Simulation summary

We ran r2SCAN with hybrid band edges on the 4H-SiC/Ba2Y2O5 interface (remark: a learned potential made the glass; this method failed a lab check: barrier for electrons) and found that its electron tunneling barrier is -0.501 eV. We ran r2SCAN+rVV10 with HSE06 band edges on molybdenum (110) bonded to rhombohedral perovskite-type lanthanum aluminate (11−20) and found that its Schottky barrier to the conduction band is 1.39 eV. We ran r2SCAN+rVV10 with HSE06 band edges on a Ti8C5 (01-12) contact to magnesium oxide (100), coincidence cell 2 (remark: this method failed a lab check: a barrier's change between two metals on one substrate) and found that its Schottky barrier to the conduction band is 2.98 eV and its Schottky barrier to the valence band is 3.71 eV. When a dicobalt silicide (101) contact to Sr2Sn (001) is calculated with r2SCAN+rVV10 with HSE06 band edges (remark: this method failed a lab check: a barrier's change between two metals on one substrate), the Schottky barrier to the conduction band is 0.602 eV and the Schottky barrier to the valence band is -0.0743 eV. We ran r2SCAN with hybrid band edges on the gallium nitride/SiTiO4 interface (remark: a learned potential made the glass; this method failed a lab check: barrier for electrons) and found that its electron tunneling barrier is 1.58 eV. We ran r2SCAN+rVV10 with HSE06 band edges on a HfRu (110) contact to molybdenum trioxide (100) (remark: this method failed a lab check: a barrier's change between two metals on one substrate) and found that its Schottky barrier to the conduction band is 0.221 eV and its Schottky barrier to the valence band is 2.98 eV. When an aluminum (100) contact to sodium bromide (100) is calculated with r2SCAN+rVV10 with HSE06 band edges (remark: this method failed a lab check: a barrier's change between two metals on one substrate), the Schottky barrier to the conduction band is 2.45 eV and the Schottky barrier to the valence band is 2.88 eV. We ran r2SCAN+rVV10 with HSE06 band edges on rhodium (001) bonded to Ti-terminated tetragonal perovskite-type lead titanate (100) and found that its Schottky barrier to the conduction band is 1.18 eV. When the interface between La5Si3 and silicon (001) is calculated with r2SCAN with HSE06 band edges, the Schottky barrier to the conduction band is 0.244 eV and the Schottky barrier to the valence band is 0.875 eV. We ran r2SCAN+rVV10 with HSE06 band edges on an iridium oxide (100) contact to zinc fluoride (100), coincidence cell 4 (remark: this method failed a lab check: a barrier's change between two metals on one substrate) and found that its Schottky barrier to the conduction band is 2.20 eV and its Schottky barrier to the valence band is 3.96 eV. We ran r2SCAN+rVV10 with HSE06 band edges on a neodymium antimonide (100) contact to zinc antimonate (100) (remark: this method failed a lab check: a barrier's change between two metals on one substrate; 4f levels left out) and found that its Schottky barrier to the conduction band is -0.237 eV and its Schottky barrier to the valence band is 3.05 eV. We ran r2SCAN+rVV10 with HSE06 band edges on an antimony (0001) contact to calcium iodide (0001) (remark: this method failed a lab check: a barrier's change between two metals on one substrate) and found that its Schottky barrier to the conduction band is 1.82 eV and its Schottky barrier to the valence band is 2.46 eV. We ran r2SCAN+rVV10 with HSE06 band edges on a LaMg3 (111) contact to hexagonal boron nitride (0001) (remark: this method failed a lab check: a barrier's change between two metals on one substrate) and found that its Schottky barrier to the conduction band is 0.813 eV and its Schottky barrier to the valence band is 4.70 eV. When a SrMg (110) contact to aluminum nitride (10-10) is calculated with r2SCAN+rVV10 with HSE06 band edges (remark: this method failed a lab check: a barrier's change between two metals on one substrate), the Schottky barrier to the conduction band is 2.61 eV and the Schottky barrier to the valence band is 3.03 eV. When a MgAg (110) contact to cadmium fluoride (111) is calculated with r2SCAN+rVV10 with HSE06 band edges (remark: this method failed a lab check: a barrier's change between two metals on one substrate), the Schottky barrier to the conduction band is 0.177 eV and the Schottky barrier to the valence band is 5.05 eV. We ran r2SCAN+rVV10 with HSE06 band edges on Pm-3m RuAl(110) on Fm-3m RbI(110) (remark: this method failed a lab check: a barrier's change between two metals on one substrate) and found that its Schottky barrier to the conduction band is 1.40 eV and its Schottky barrier to the valence band is 3.21 eV.